Calculations on LiSr2Be(B2O5)(BO3) (P21/c) with r²SCAN yield a magnitude of the Be quadrupole coupling constant of 0.134 MHz and a highest zero-field quadrupole resonance frequency of the Be nuclei of 0.075 MHz. Calculations on Ca3Ni3Al (Cmcm) with r²SCAN yield a hyperbolic bandwidth of 0.00 eV and a mean imaginary part of the interband dielectric function from 800 to 2500 nm of 31. Calculations on orthorhombic YScIr2Ge4 (#71) with r²SCAN yield an ε″ (interband, 3 eV) of 16 and an ε″ (interband, 5 eV) of 9.9. With r2SCAN+rVV10, we obtain for monoclinic Ba2ScMg2Bi4 (#12) a DOS at the Fermi level of 0.16 per eV per atom. Calculations on triclinic C10H18MgN12O6 (#2) with r2SCAN+rVV10 shifted to the HSE06 gap yield a photon energy hν at the 1 per micron onset of direct absorption of 4.19 eV, a computed absorption onset energy minus bandgap of 0.08 eV, a photon energy hν at the 10 per micron onset of direct absorption of 4.29 eV, a direct absorption coefficient at 589 nm of 0.00 per μm and an ideal solar cell efficiency for a 0.5 μm thick absorber with direct absorption only of 0.0 %. Calculations on monoclinic CsBaTaS4 (#11) with r2SCAN+rVV10 yield an energy separation between the two highest valence bands of 0.03 eV. With r²SCAN, we obtain for tetragonal BaEuAg2Se2F2 (#99) a local magnetic moment on Eu of 6.74 μB. With r2SCAN+U, we obtain for cubic Ba2FeZrO6 (#225) a formation enthalpy of -2.90 eV/atom.